First-principles data

bare Mo(100) following nitrogen adsorption, 2.5 × 10¹⁴ cm⁻² N added, 0.79 nm² cell
functional: r2SCAN+rVV10
remark: r2SCAN+rVV10's magnetism here may be an artefact
mean net atomic charge (Bader) of added N with 5 Mo neighbors: -1.46 e
⟨d(N–Mo)⟩ for added N bonded to 5 Mo: 2.176 Å

Al(N(CH3)2)2(acac) adsorbed on Al-terminated θ-CuAl2(001), acac: acetylacetonate
functional: detailed balance with unit sticking on optB88-vdW//rev-vdW-DF2
remark: the same calculation in rev-vdW-DF2 missed its lab check on binding energies
log10 of the rate constant for desorption in s⁻¹ at 200 °C: -9.5
log10 of the rate constant for desorption in s⁻¹ at 300 °C: -4.2
log10 of the rate constant for desorption in s⁻¹ at 400 °C: -0.5

diamond cubic silicon in Fd-3m, no. 227, complex of a monovacancy and a monovacancy, in its lowest form at each charge
functional: hybrid DFT (HSE06)
remark: a charge isn't stable at this strain
change in defect formation energy at -2% biaxial strain in the (001) plane, most favorable orientation, charge state +1, Fermi level at the VBM: -814 meV

B in place of one Si atom 5.1 Å below the Si-terminated C49-TiSi2(021) surface, axes a < c < b
functional: rev-vdW-DF2
remark: this method missed its lab check on pure metals; the real surface would probably be partly covered by its own adatoms
energy change on replacing one silicon atom with boron drawn from gaseous BH3 less 3/2 H2, the removed atom going to solid silicon: 0.23 eV